First-principles data

Calculations on an added Se atom (bonded to 2 Si at 2.16 to 2.31 Å with an angle of 95°; 4.2 Å into the amorphous Si3N4 from the interface) at an N dangling bond (backed by two Si) with Se in place of the N (charge +1; spin moment 1 μB; 4.2 Å into the amorphous Si3N4 from the interface) in a stack of SiO2/Si3N4 stack with HSE06 (remark: one small model of the interface) yield a Se IAO charge (ground state) of 0.09 e.